Calculations on orthorhombic Tm2NiGe6 (Amm2, no. 38) with PBE yield a density ρ of 8.08 g/cm3, an energy above the convex hull of competing phases of 10 meV atom⁻¹ and a total density of states (TDOS) at EF of 0.23 per eV per atom.

With r2SCAN, we obtain for orthorhombic CsBaZrF7 (Cmcm, no. 63) a density ρ of 4.00 g/cm3, an energy above the convex hull of competing phases of 53 meV atom⁻¹ and an atomisation energy per atom of 5.38 eV per atom.

Calculations on tetragonal Eu2Rh3IrAs4 (P-4m2, no. 115) with r2SCAN yield a density ρ of 9.53 g/cm3, an atomisation energy per atom of 4.80 eV per atom and a total density of states (TDOS) at EF of 0.482 per eV per atom.

With r2SCAN, we obtain for tetragonal Ti4MoSiB2 (I4/mcm, no. 140) a density ρ of 5.31 g/cm3, an energy above the convex hull of competing phases of -15 meV atom⁻¹, an atomisation energy per atom of 5.93 eV per atom and a total density of states (TDOS) at EF of 0.72 per eV per atom.